DFT (PBEsol) predicts that Mg2Cd3S3Se2 in R3m (-1.5% biaxial strain in the (0001) plane) has a lowest optical phonon at the zone centre (negative if imaginary) of 25.41 cm⁻¹.